First-principles data

With r2SCAN with spin–orbit coupling, we obtain for AgAl3As2Te2 (space group P-4m2) (remark: The undoped crystal's own electrons and holes change the coefficient by 10 μV/K or more up to 10¹⁸ per cm³ at 900 K, and the second set's often at heavier doping and lower temperature too. Those values hang on the gap, and on giving electrons and holes the same relaxation time. r2SCAN usually makes a gap too narrow. HSE06 gives these bands a gap of 1.46 eV) a thermoelectric power of the undoped crystal at 600 K of -216 μV K⁻¹ and a thermoelectric power of the undoped crystal at 900 K of -152 μV K⁻¹. Calculations on p-type conduction in TmNiSb (space group F-43m) with r2SCAN with spin–orbit coupling (remark: The undoped crystal's own electrons and holes change the coefficient by 10 μV/K or more up to 10¹⁹ per cm³ at 600 K and up to 10²⁰ at 900 K, and the second set's often at heavier doping and lower temperature too. Those values hang on the gap, and on giving electrons and holes the same relaxation time. In the DFT code and without spin-orbit coupling, HSE06 gives these bands a gap of 0.41 eV) yield a thermopower at 300 K for a doping level of 1e+18 cm⁻³ of 473 μV K⁻¹, a thermopower at 300 K for a doping level of 1e+19 cm⁻³ of 282 μV K⁻¹, a thermopower at 300 K for a doping level of 1e+20 cm⁻³ of 116 μV K⁻¹ and a thermopower at 300 K for a doping level of 1e+21 cm⁻³ of 31 μV K⁻¹. With r2SCAN+U, we obtain for double perovskite Ba$_2$NiMoO$_6$ an ω$_{max}$ of 778 cm-1, a centroid of the phonon DOS of 312 cm-1, a Debye temperature Θ$_D$ based on the mean phonon frequency ⟨ω⟩ of 599 K, a largest phonon band gap of 107 cm-1, a ZPE of 58.1 meV per atom and a constant-volume specific heat (Cv, 298 K) of 0.383 kJ/(kg K). As measured, TiSi2 (Fddd) has a linear thermal expansion coefficient of 10.5 10⁻⁶/K (mean). With r2SCAN, we obtain for C54-TiSi$_2$ an orientation-averaged linear expansion coefficient α(300 K) of 9.6 ×10⁻⁶ K⁻¹, a mean CLTE, 300 K to 1000 K of 10.7 ×10⁻⁶ K⁻¹, an α$_L$ (full QHA, 300 K) of 10.0 ×10⁻⁶ K⁻¹, an electronic contribution to the thermal expansion coefficient of 0.1 ×10⁻⁶ K⁻¹, a Grüneisen parameter γ at 300 K of 1.61 and a (∂P/∂T)_V at 300 K of 4.1 MPa/K.